Computed values

Crystal  Space group  System  Method  Remark  Result  lab value
CdHgZnTe<sub>3</sub>  Imm2  -  LDA  -  lowest optical-branch frequency at the BZ center (negative for an imaginary mode) 26.65 cm⁻¹  -
IrRhCo<sub>2</sub>  Cm  ε_[010] = -1%, uniaxial  PET-OMat-S (machine-learned potential)  -  strain energy 1.259 meV per atom; uniaxial stress (tension positive) -3.167 GPa  -
Ga3AlAs4  Pmm2  +1% biaxial strain in the (100) plane  PBEsol  without LO-TO splitting  highest Γ-point phonon frequency 357 cm⁻¹  -
TiNbAlC  P-3m1  ε_[0001] = -4.5%, uniaxial  PBEsol  -  calculated energy gap 0.00 eV  -
Ba<sub>2</sub>SiN<sub>2</sub>Cl<sub>2</sub>  C2/m  -  PBE  -  static dielectric constant ε<sub>0</sub> 10.4  -
rutile TiO<sub>2</sub>  P4<sub>2</sub>/mnm  -  GW (G0W0 from PBE)  -  calculated lowest direct bandgap 3.206 eV  smallest direct gap = 3.2 eV (rutile)
zincblende InSb  F-43m  -  PBEsol  -  bulk elastic modulus 43 GPa  bulk modulus = 47 GPa (zincblende)
SiC  Pmm2  -1.2% biaxial strain in the (010) plane  SevenNet-0 (machine-learned potential)  -  strain energy 2.315 meV per atom; half-trace of the in-plane stress tensor (compression negative) -2.860 GPa  -
ZrSi5C3Ge3  P3m1  -  r2SCAN  -  DOS near E<sub>F</sub> (about ±0.4 eV) 0.203 states/eV per atom  -
ordered Hg<sub>0.5</sub>Zn<sub>0.5</sub>S  P6<sub>3</sub>mc  -  r2SCAN  -  cell parameter a 3.974 Å; unit cell dimension c 26.50 Å; mass density 6.049 g/cm3; ⟨d<sub>NN</sub>⟩ 2.388 Å; minimum first-shell distance around S 2.313 Å; longest S–neighbour distance in the first coordination sphere 2.540 Å  -
Ni<sub>2</sub>Si  Fm-3m  -  r2SCAN  -  formation enthalpy -0.38 eV per atom  Ni2Si (δ, orthorhombic, Pnma): formation enthalpy = -33.6 kcal/mol
Zr3W2Si3  P63/mcm  -  PBE  -  calculated energy gap 0.00 eV  -